Formula; System; Theory; Remark; Activation energy relative to the separately adsorbed reactants [eV]
the reaction RhF6* + H* → RhF5* + HF* on Rh(111) precovered with 9.9 H per nm²; 1.01 nm² cell; optB88-vdW//rev-vdW-DF2; "the same calculation in rev-vdW-DF2 missed its lab check on clean surfaces' barriers; the barrier may be too low, as DFT didn't follow the whole path; DFT didn't follow the whole path"; 0.84
reaction H2O* + F* → HF* + OH* on Ir(211) precovered with 12.8 F per nm²; A = 1.09 nm²; rev-vdW-DF2; "this method missed its lab check on clean surfaces' barriers; the layer rearranges into a higher form than its reference, and a lower one may exist"; 0.67